{"formula": "Hf2ZrMoO8", "sg": "P-42m", "xc": "r²SCAN", "average volume per atom [A^3/atom]": 11}
{"formula": "In2Si5", "sg": "R-3m", "xc": "PET-OMAD-S (machine-learned potential)", "average volume per atom [A^3/atom]": 19}